Calculated properties

| formula | theory | Si-Br distance (new bond in the first product) [Å] | Si-Br Mayer bond order (new bond in the first product) | Hirshfeld charge on the Si in the first product [e] | H-H distance (new bond in the second product) [Å] | H-H Mayer bond order (new bond in the second product) |
|---|---|---|---|---|---|---|
| the gas-phase protolysis SiH2Cl2 + HBr → SiHBrCl2 + H2 | ωB97X-D3(BJ) | 2.19 | 1.21 | 0.33 | 0.76 | 1.00 |